Simulation summary

At the r2SCAN level, Ba₂NiSeO₆ (Fm3̄m) shows a magnetic moment of 0.00 μB per atom.
At the r2SCAN level, Ga₄Al₃N₃As₄ (R3m) shows a DOS within ~0.4 eV of EF of 0.092 states/eV per atom.
At the PBEsol level, GaB₂Sb₃ (Cc) shows a mean B-site bond distance (CN = 4) of 2.302 Å.
According to PBE+D3(BJ), chromium(II) iodide (P2₁) (remark: doubtful: the gap is so narrow that the bands may be inverted) has an effective mass of electrons of 0.85 m_0.
At the rev-vdW-DF2 level, PbSiSe₃ (R3m) (biaxially strained by -0.8% in the (0001) plane) shows a unit-cell parameter a of 3.634 Å, a unit-cell parameter c of 32.92 Å, a calculated density of 6.249 g cm⁻³, an average nearest-neighbor distance ⟨dNN⟩ of 2.626 Å, a minimum first-shell coordination distance d_min of Se of 2.525 Å and a distance from selenium to the furthest atom in its first coordination sphere of 2.769 Å.
At the MACE-MPA-0 (machine-learned potential) level, TaNb₃ (Fm3̄m) shows an elastic stiffness c11 of 229.3 GPa, an elastic stiffness c12 of 133.2 GPa and an elastic stiffness c44 of -3.99 GPa.
At the PBEsol level, W8CoNiSi2 (P422) (-4.5% biaxial strain in the (001) plane, other dimensions held) shows an average nearest-neighbor distance ⟨dNN⟩ of 2.422 Å, a minimum first-shell coordination distance d_min of Co of 2.417 Å and a distance from cobalt to the furthest atom in its first coordination sphere of 2.425 Å.
At the PBEsol level, Mg₃NCl₃ (Pm3̄m) shows a theoretical band-gap energy of 2.44 eV.
At the PBE level, Ti2PtNiSi4 (Pm) (+0.5% biaxial strain in the (010) plane) shows a theoretical band-gap energy of 0.00 eV.
At the PBE level, ZrS₂O₆ (Pa3̄) shows an effective mass of electrons of 1.06 m_0.
According to PBEsol0, Sc4InN5 (I4/mmm) (+1.5% biaxial strain in the (001) plane) has a theoretical band-gap energy of 1.92 eV.
At the TPSS level, KCoNiIn9 (P-6m2) (+2.4% biaxial strain in the (10-10) plane, other dimensions held) (remark: doubtful: the k-mesh, or the interpolation on it, may be too coarse) shows a DOS within ~0.4 eV of EF of 0.356 states/eV per atom.
According to HSE06@PBE, Pb2SbTaO6 (Pmm2) has a theoretical band-gap energy of 1.41 eV.
According to PBEsol, SnSi₃ (R3m) (biaxially strained by +4.5% in the (0001) plane) has a unit-cell parameter a of 4.216 Å, a unit-cell parameter c of 19.48 Å, a calculated density of 3.370 g cm⁻³, an average nearest-neighbor distance ⟨dNN⟩ of 2.451 Å, a minimum first-shell coordination distance d_min of Si of 2.347 Å and a distance from silicon to the furthest atom in its first coordination sphere of 2.606 Å.
According to PBE, L12 Fe₃Pt has a heat of formation of -0.09 eV/atom.
At the PBEsol level, a sheet of Sb2O2ClBr shows a unit-cell parameter a of 3.757 Å, a b of 7.506 Å, an average nearest-neighbor distance ⟨dNN⟩ of 2.499 Å, a thickness between the outermost atoms of 5.576 Å, a minimum first-shell coordination distance d_min of O of 2.235 Å and a distance from oxygen to the furthest atom in its first coordination sphere of 2.249 Å.